First-principles data

| compound | space group | system | theory | remark | E_f [eV per atom] | experimental value |
|---|---|---|---|---|---|---|
| GaAs0.511Sb0.489 | F-43m | disordered solid solution | r2SCAN+rVV10 | - | -0.30 | - |
| TeO3 | R-3c | - | r2SCAN | - | -0.93 | formation enthalpy -83.6 kcal/mol, or -0.906 eV/atom |
| MgS0.756Se0.244 | F-43m | disordered solid solution | r2SCAN+rVV10 | - | -1.59 | - |
| Mg2Ge0.114Si0.886 | Fm-3m | disordered solid solution | r2SCAN | - | -0.22 | - |
| Ba0.5Sr0.5Cu2Ga | R-3m | disordered solid solution | r2SCAN | - | -0.26 | - |
| Ti2GaC MAX phase | P6_3/mmc | - | r2SCAN | - | -0.85 | - |
| Ge0.5Sn0.5S | Pnma | random alloy | r2SCAN+rVV10 | - | -0.39 | - |
| B0.633Ni0.367As | F-43m | random alloy | r2SCAN | - | 0.03 | - |
| Ti0.267Hg0.733Se | F-43m | disordered solid solution | r2SCAN+rVV10 | The cell didn't keep the structure that is given, since its atoms moved up to 1.5 Å from their sites, so its values are those of a distorted form | -0.42 | - |
| rhombohedral Re6Se7I4 | R3c | - | r2SCAN+rVV10 | - | -0.43 | - |
| TaVO5 | C2/c | disordered solid solution | r2SCAN | - | -2.74 | - |
| melilite-type Ba2MgGe2O7 | - | - | r2SCAN | - | -2.60 | - |
| Mo3S2Se2 | R-3 | random alloy | r2SCAN | - | -0.69 | - |
| orthorhombic NiIrO4 | Cmmm | - | r2SCAN | - | -0.96 | - |
| monoclinic AgInSeS | Cc | - | r2SCAN+rVV10 | - | -0.53 | - |
| Zn0.933Sn0.067S | F-43m | random alloy | r2SCAN | The cell didn't keep the structure that is given, since its atoms moved up to 1.4 Å from their sites and the atoms of one kind of site moved 0.31 Å together, so its values are those of a distorted form | -0.90 | - |
| Zr0.25Sc0.75Al3 | Pm-3m | disordered solid solution | r2SCAN | - | -0.49 | - |
| Mg0.1Zn0.9SiAs2 | I-42d | random alloy | r2SCAN | - | -0.29 | - |
| Ca0.754Ba0.246O | Fm-3m | disordered solid solution | r2SCAN | - | -3.01 | - |
| CaV0.75Ti0.25O3 | Pnma | random alloy | r2SCAN+U | - | -3.07 | - |
| Zr0.1Hf0.9O2 | Pbca | disordered solid solution | r2SCAN | - | -3.78 | - |
| WTe0.515S1.485 | R3m | disordered solid solution | r2SCAN+rVV10 | - | -0.67 | - |
| RuHf0.5Al0.5 | Pm-3m | disordered solid solution | r2SCAN | - | -0.80 | - |
| Ca0.5Y0.5Mn2Ge2 | I4/mmm | random alloy | r2SCAN | - | -0.55 | - |